Crystal; Space group; Theory; Result
Tl2CaCoF6; R-3m; r²SCAN+U shifted to the HSE06 gap; "static refractive index n(0) 1.76; high-frequency dielectric constant 3.09; refractive index at 589 nm 1.79; Abbe number 35; direct optical absorption onset E_onset at 1 μm⁻¹ 5.44 eV; computed absorption onset relative to the band gap 1.22 eV"
Cs2K5O2Br3; I4/mmm; r²SCAN+rVV10 shifted to the HSE06 gap; "static refractive index n(0) 1.67; high-frequency dielectric constant 2.77; refractive index at 589 nm 1.72; optical anisotropy Δn in the long-wavelength limit 0.073; 589 nm birefringence 0.103; direct optical absorption onset E_onset at 1 μm⁻¹ 2.50 eV"
Gd(SH)3; P6_3/m, hexagonal; r²SCAN shifted to the HSE06 gap; "static refractive index n(0) 2.18; high-frequency dielectric constant 4.75; refractive index at 589 nm 2.26; optical anisotropy Δn in the long-wavelength limit 0.008; 589 nm birefringence 0.016; Abbe number 19"
Nd3AgSiS7; P6_3, hexagonal; r²SCAN shifted to the HSE06 gap; "static refractive index n(0) 2.56; high-frequency dielectric constant 6.55; refractive index at 589 nm 2.71; optical anisotropy Δn in the long-wavelength limit 0.044; 589 nm birefringence 0.061; Abbe number 13"
C14H12O8S4; P-1; r²SCAN+rVV10 shifted to the HSE06 gap; "static refractive index n(0) 1.91; high-frequency dielectric constant 3.63; refractive index at 589 nm 1.79; optical anisotropy Δn in the long-wavelength limit 0.459; 589 nm birefringence 0.657; direct optical absorption onset E_onset at 1 μm⁻¹ 1.59 eV"
AgP2; P2_1/c, monoclinic; r²SCAN shifted to the HSE06 gap; "static refractive index n(0) 3.41; high-frequency dielectric constant 11.6; refractive index at 589 nm 4.19; optical anisotropy Δn in the long-wavelength limit 0.155; 589 nm birefringence 0.124; direct optical absorption onset E_onset at 1 μm⁻¹ 1.67 eV"
Ba2CuWO6; I4/mmm, tetragonal; r²SCAN shifted to the HSE06 gap; "static refractive index n(0) 2.14; high-frequency dielectric constant 4.57; refractive index at 589 nm 2.20; optical anisotropy Δn in the long-wavelength limit 0.170; 589 nm birefringence 0.214; Abbe number 23"
(NH4)2ReI6; P4/mnc, tetragonal; r²SCAN+rVV10 shifted to the HSE06 gap; "static refractive index n(0) 2.25; high-frequency dielectric constant 5.05; refractive index at 589 nm 2.59; optical anisotropy Δn in the long-wavelength limit 0.041; 589 nm birefringence 0.139; direct optical absorption onset E_onset at 1 μm⁻¹ 2.25 eV"